Within DFT (r2SCAN), AcScO3 [Imma] is found to have a formation energy of -3.82 eV per atom. Within r²SCAN+rVV10, BaSb2 [P21/m] is found to have a formation energy of -0.90 eV per atom.